First-principles data

Y₂LaC₃O₉F₃ (Amm2) by DFT-PBEsol -> mean atomic volume 11.2 Å³/atom